Calculated properties

formula & space group & system & theory & theoretical smallest direct gap [eV] \\
\hline
ordered Mg0.5Zn0.5Te & No. 33 & - & HSE06 & 2.740 \\
PbCd2SeTe2(010) slab & No. 8 & film 4.5 angstroms in thickness & HSE12s & 2.526 \\
Cd3SSe2 & No. 9 & - & HISS & 2.047 \\
ordered PbSe0.6Te0.4(010) slab & No. 71 & film 12.5 angstroms in thickness & HISS+SOC & 0.763 \\
AsSe2 & C2/m & sheet, 2 layers & HSE12s & 1.931 \\
ordered WSe0.5Te1.5 & No. 26 & two-dimensional crystal, 1L & HSE12s & 1.497 \\
ZnBr2 & No. 122 & - & SOGGA & 3.205 \\
AlAsO4 & P21 & - & PBEsol & 4.211 \\